DFT results

The etch step (*Si)2(*SiCl)Si• + SF4(g) → (*Si)2(*SiCl)SiF + SF3(g) (the dangling bond taking F from SF4) on Cl-terminated Si(100)-(2×1), one Cl per dimer atom (surface area of 1.18 nm² per cell) was studied in r2SCAN+rVV10, where its zero-point correction to the activation barrier (from the adsorbed state) equals -0.02 eV, its zero-point correction to the transition-state energy (relative to the separated reactants) equals -0.01 eV, its zero-point correction to the adsorption energy before reaction equals 0.01 eV and its zero-point correction to the reaction energy (from the separated reactants to the separated products) equals -0.04 eV.

The etch step (*O)3SiF + HF(g) → (*O)2SiF2 + *OH (HF breaking the Si-O back bond, with a neighbouring group of the surface as the proton's relay) on OH-terminated α-cristobalite SiO<sub>2</sub>(101) (4.9 single silanols/nm²) (surface area of 1.63 nm² per cell) was studied in r2SCAN+rVV10, where its zero-point correction to the activation barrier (from the adsorbed state) equals 0.00 eV, its zero-point correction to the transition-state energy (relative to the separated reactants) equals 0.10 eV, its zero-point correction to the adsorption energy before reaction equals 0.1 eV and its zero-point correction to the reaction energy (from the separated reactants to the product) equals 0.11 eV.

The reaction H* + H* → H2(g) (recombinative desorption) at the two atoms of the upper terrace's last dimer (Si-H and Ge-H) on otherwise clean, 2×1-reconstructed (001) face of silicon with rebonded steps of type SB (A = 4.73 nm² per surface cell) was studied in r2SCAN+rVV10 (remark: the steps were kept buckled, though a level form with spins is lower in some methods), where its zero-point correction to the activation barrier equals -0.10 eV.

The reaction H* + H* → H2(g) (recombinative desorption) at the two atoms of one dimer (Ge-H and Ge-H) on H-passivated Ge(001)-(2×1) with −1.5% biaxial in-plane strain (A = 2.48 nm² per surface cell) was studied in r2SCAN+rVV10, where its zero-point correction to the activation barrier equals -0.12 eV and its zero-point correction to the reaction energy (to the separated products) equals -0.13 eV.